With rev-vdW-DF2//r2SCAN+rVV10, we obtain for initially bare α-Al2O3(1-102), after replacing 12.3 O per nm² by S (1.22 nm² cell) (remark: a rebuilt layer, which a real surface needn't reach) a ΔV$_{vac}$ relative to the unmodified surface, referenced to the bulk-like potential in the slab interior of 1.80 eV.
Calculations on AlN(10-10) terminated by one NH$_{2}$ per top Al and one H per top N, after NH$_{2}$→Br substitution of 4.3 per nm² (A = 0.93 nm² per surface cell) with HSE06//r2SCAN+rVV10 yield a ΔV$_{vac}$ relative to the unmodified surface, referenced to the bulk-like potential in the slab interior of 0.81 eV.
Calculations on Si(111)-(2×2) with adatoms and rest atoms and 7.8 HF nm⁻² adsorbed on the initially clean surface (A = 1.53 nm² per surface cell) with rev-vdW-DF2//r2SCAN+rVV10 (remark: a rebuilt layer, which a real surface needn't reach; r2SCAN+rVV10 missed its lab check on level shifts) yield a ΔV$_{vac}$ relative to the unmodified surface, referenced to the bulk-like potential in the slab interior of 1.00 eV.
With HSE06//r2SCAN+rVV10, we obtain for initially bare tetragonal SrTiO3(001), SrO-ended, after replacing 9.9 O per nm² by 2 F each (1.21 nm² cell) (remark: a rebuilt layer, which a real surface needn't reach) a ΔV$_{vac}$ relative to the unmodified surface, referenced to the bulk-like potential in the slab interior of 1.65 eV.